DFT results

Within PET-OMat-S (machine-learned potential), Ag2Br4Pd (P4/mmm) is found to have a lowest zone-center optical phonon frequency (negative if imaginary) of -77.11 cm^-1.

Within DFT (r2SCAN), spinel CdCr2S4 (+1% equibiaxial strain in (001), other strain components zero) is found to have a lowest zone-center optical phonon frequency (negative if imaginary) of 93.24 cm^-1.

Within SevenNet-l3i5 (machine-learned potential), Tl2Pb2CuO6 (I4/mmm) is found to have a lowest zone-center optical phonon frequency (negative if imaginary) of -93.58 cm^-1.

Within DFT-PBEsol, MgTe6Zn5 (Pmm2) is found to have a lowest zone-center optical phonon frequency (negative if imaginary) of 33.81 cm^-1, a mean high-frequency relative permittivity of 8.488 and a long-wavelength index of refraction (isotropic average) of 2.913.

Within PET-OMAD-S (machine-learned potential), CdI2-type PdTe2 (-2% equibiaxial strain in (0001)) is found to have a lowest zone-center optical phonon frequency (negative if imaginary) of 72.79 cm^-1.

SeTeW (P6_3mc) was studied in PBE+D3(BJ), where its lowest zone-center optical phonon frequency (negative if imaginary) equals 27.53 cm^-1.

Within DFT-PBE, HfKLaO6Zr (I-4) is found to have a lowest zone-center optical phonon frequency (negative if imaginary) of -94.06 cm^-1.

Within SevenNet-0 (machine-learned potential), LaO2S2Ta (R-3m) is found to have a lowest zone-center optical phonon frequency (negative if imaginary) of -92.13 cm^-1.